Calculated properties

Formula & Space group & Case & Functional & Remark & Result \\
\hline
Rb$_2$HfF$_6$ (rubidium hexafluorohafnate) & P$\bar{3}$m1 & Na$_{Rb}$, 1 in 6 & LDA & doubtful: it includes the strain energy of another functional's geometry & substitutional energy 0.88 eV \\
Al$_2$FeLiO$_6$ & C2/m & Co$_{Fe}$, 1 in 5 & HSE06 & not the ground state & unit cell dimension a 4.828 Å; b-axis length 8.376 Å; c-axis length 5.519 Å; mean dopant–neighbour distance over the 6 closest atoms 1.839 Å; relative change in mean atomic volume 0.380 % \\
InCoMn$_2$ & F$\bar{4}$3m & V$_{Mn}^{0}$ (next to 4 Co and 4 Mn), 32-atom cell, from the pure elements & r2SCAN & doubtful: the run may have ended in a false, metastable or unconverged electronic or spin state & formation enthalpy 4.81 eV \\
MnRuNiGa & F-43m & (110) surface, 6.2 Å film & HSE06 & - & net magnetization 1.16 μB per atom \\
ordered Mg$_{0.125}$Cd$_{0.75}$Zn$_{0.125}$Se & I$\bar{4}$m2 & As$_{Se}$ (next to 3 Cd and 1 Mg), 1 in 16 & r2SCAN & - & substitutional energy 2.39 eV \\
Pt4Ni4Ga & I4/mmm & - & PBEsol & without LO-TO splitting & highest phonon wavenumber at q = 0 (without LO–TO splitting) 252 cm⁻¹ \\
Ge$_5$Si(0 1 0) slab & P2$_1$/m & 8.0 Å film, hydrogen-capped & HISS & - & computed bandgap energy 2.06 eV \\
Ga4AlN2P3 & Cm & - & vdW-DF-C09 & - & D(E) averaged from about 0.4 eV below to about 0.4 eV above E$_F$ 0.062 states/eV per atom \\
InAgPdRh(1 1 0) slab & F$\bar{4}$3m & 6.7 Å film & r2SCAN-L & doubtful: it includes the strain energy of another functional's geometry & E$_{surf}$ 1.25 J m⁻² \\
In$_3$Cu$_2$Au$_3$Pd(10$\bar{1}$0) slab & P$\bar{6}$2m & 6.6 Å film & HSE06 & - & D(E) averaged from about 0.2 eV below to about 0.2 eV above E$_F$ 0.303 states/eV per atom \\
CuNiYSi$_2$ & I$\bar{4}$m2 & - & PBEsol & - & D(E) averaged from about 0.4 eV below to about 0.4 eV above E$_F$ 0.417 states/eV per atom \\
SrAuBi & F-43m & neutral Au vacancy, 24-atom cell, from the pure elements & r2SCAN & - & formation enthalpy 0.23 eV \\
Al$_2$ZnSc$_3$(1 1 0) slab & P4/mmm & 7.0 Å film & PET-OMat-S (machine-learned potential) & doubtful: the cells may differ in a second way, such as a distortion that only some of them made, so their differences needn't come from the stated change & E$_{surf}$ 1.28 J m⁻² \\
ordered Ta$_{0.5}$Nb$_{0.5}$W$_3$(1 0 0) slab & Imm2 & 7.9 Å film & BEEF-vdW & - & work function Φ 4.39 eV \\
SnTi$_2$ & I4/mmm & - & r2SCAN+SOC & - & D(E) averaged from about 0.2 eV below to about 0.2 eV above E$_F$ 1.070 states/eV per atom; average Fermi velocity 1.849 10⁵ m/s \\
SiTe2 & - & Sb substituting for Si in a sheet, 1 in 8 & r2SCAN & - & work function Φ 4.93 eV \\
Zr$_4$Hf$_2$Sc(0001) slab & R$\bar{3}$m & 17.9 Å film & r2SCAN & - & D(E) averaged from about 0.2 eV below to about 0.2 eV above E$_F$ 1.088 states/eV per atom \\
SrRh4Si3 & P4/mmm & neutral Si-on-Rh antisite, 32-atom cell, from the pure elements & SevenNet-l3i5 (machine-learned potential) & - & formation enthalpy 1.34 eV \\
NiBa$_3$O$_4$ & R$\bar{3}$c & P$_{O}$ (next to 6 Ba), 1 in 16 & r2SCAN+rVV10 & - & computed width of the largest electronic gap close to E$_F$ 0.479 eV; computed HOMO-LUMO gap 0.267 eV \\
ordered Cs$_{0.5}$Li$_{0.5}$I & P4/nmm & - & rev-vdW-DF2 & - & hole eff. mass (directional harmonic avg.) 0.638 mₑ; second-order elastic constant C$_{11}$ 19.59 GPa; second-order elastic constant C$_{12}$ 19.72 GPa; second-order elastic constant C$_{13}$ 3.65 GPa; second-order elastic constant C$_{33}$ 28.34 GPa \\
ZnCu$_2$RuY$_4$(11$\bar{2}$0) slab & R$\bar{3}$m & 7.3 Å film & HSE06 & - & D(E) averaged from about 0.2 eV below to about 0.2 eV above E$_F$ 0.645 states/eV per atom \\
Al$_2$PN & Cm & O$_{P}$ (site 1 of 2), 1 in 9 & PBE0 & doubtful: the moment doesn't fit the electron count, so bands are partly filled on this k-mesh & computed width of the largest electronic gap close to E$_F$ 1.465 eV; computed HOMO-LUMO gap 0.000 eV; total spin magnetic moment of the cell 0.750 μ_B; maximum spin magnetic moment on a single atom 0.111 μ_B \\
ordered Mg$_{0.5}$Cd$_{0.5}$In$_2$O$_4$ & R3m & V$_{In}^{0}$ (4-fold site), 28-atom cell & vdW-DF2 & - & computed width of the largest electronic gap close to E$_F$ 0.962 eV; computed HOMO-LUMO gap 0.000 eV \\
double perovskite InOsCa$_2$O$_6$ & - & V$_{O}^{0}$ (next to 1 Ca, 1 In and 1 Os), 40-atom cell & r2SCAN+rVV10 & not the ground state & total spin magnetic moment of the cell 12 μ_B; maximum spin magnetic moment on a single atom 1.611 μ_B \\